Ni-Pd-Sn compound Ni2PdSn (Cmcm) | LDA | calculated band gap: 0.00 eV
Sc-Zr-Rh-Cu compound ScZrRhCu (F-43m), at 12 GPa | r2SCAN | calculated band gap: 0.00 eV
sodium tetrathioarsenate (Na3AsS4) (I-43m) | HSE06 | calculated band gap: 2.84 eV
molybdenum cadmium indium fluoride MoCdInF6 (P312) | r2SCAN+rVV10 (remark: doubtful: it relaxed to a cell whose proportions differ from the given one's by over 8%) | calculated band gap: 1.88 eV